First-principles data

TiSn2PtSe8 (space group P2/m) by PET-OMat-S+D3(BJ) (machine-learned potential) (remark: doubtful: it relaxed to a cell whose proportions differ from the given one's by over 8%) -> ΔE_f -0.52 eV atom⁻¹
NbMo2Se2Te4 (space group P3m1) by HSE12s -> D(E) averaged from about 0.2 eV below to about 0.2 eV above E_F 0.413 states/eV per atom
ZrCoZn5 (space group P4/mmm) by MACE-MPA-0 (machine-learned potential) -> ΔE_f -0.15 eV atom⁻¹
Na2ZrSeO6 (space group R-3), +2% biaxial strain in the (0001) plane by DFT (r2SCAN) -> E(ε) − E(0) 8.195 meV per atom, ⟨σ_∥⟩ (tension positive) 6.022 GPa
orthorhombic IrMn2O4 (space group #74), 46% unlike-species pairs, Imma ordering by DFT (PBEsol) (remark: not the ground state) -> maximum atom-resolved spin moment 4.120 μB, energy difference ΔE with respect to the Cmmm ordered configuration 70.61 meV per atom
rhombohedral CaCu2Ga (space group #166) by hybrid DFT (HSE06) -> lowest optical-branch frequency at the BZ center (negative for an imaginary mode) 80.62 cm⁻¹
La2CoPt3Ge4 (space group P-4m2), spins alternating (110) planes by DFT (PBEsol) -> V/N 18.6 Å³/atom
trigonal Co3CrSb4 (space group #164), FM configuration by DFT (PBEsol) -> V/N 17.0 Å³/atom